a-InGaZnO$_{4}$ at a low density of 5.53 g/cm³, O atom (neighbours Ga at 1.85 Å (which has 4 O), Ga at 1.88 Å (4 O), In at 2.11 Å (5 O); 2.6 Å from the defect) at an O vacancy holding one H (charge -1; as H on metal; the missing O was bonded to 2 In and 1 Ga; nearest metals Ga at 2.0 Å, In at 2.6 Å, In at 2.9 Å, Ga at 2.9 Å and Zn at 3.3 Å) | HSE06 on r2SCAN geometries (remark: such values missed their lab check; a learned potential made the glass; metals trap two of the electrons, and in HSE06 such forms are almost never as stable as charge +1) | quadrupole coupling C_Q of ¹⁷O 5.45 MHz | field-gradient asymmetry η 0.19